DFT-r2SCAN predicts that a complex of a N interstitial defect and N incorporated on the C sublattice in 4H-SiC (4H polytype, charge +1, Cs symmetry, local vibrational mode: the 4th highest of 5, in a phonon gap) has a kinetic energy fraction of the mode localized on a Si neighbor at 1.72 Å from the defect N of 0.14, a kinetic energy fraction of the mode localized on a Si neighbor at 1.67 Å from the defect N of 0.14, a kinetic energy distribution (KED) fraction of the mode for the defect N nearest C of 0.14, a kinetic energy fraction of the mode localized on a C neighbor at 1.39 Å from the defect N of 0.10, a kinetic energy distribution (KED) fraction of the mode for the defect N nearest Si of 0.05 and a mode kinetic energy fraction on the larger contributor of 2 nearby Si atoms of 0.05.